GaAlB3N5 (R3m), at 10 GPa
functional: r²SCAN
average volume per atom: 7.6 Å³/atom